Calculated properties

as-grown Ge:Ga (Ga concentration 10^20.25 cm⁻³, growth at 900 °C) was studied in VASP (PBEsol with hybrid band edges) (remark: in holes, at the solubility limit), where its log10 of the doping limit in cm⁻³ equals 20.67.

SiC (polytype 4H, dopant Al, dopant concentration 10^20.5/cm³, growth temp. 2200 °C, anion share 1) was studied in VASP (PBEsol with hybrid band edges) (remark: in holes, at the solubility limit), where its log10 of the doping limit in cm⁻³ equals 18.02.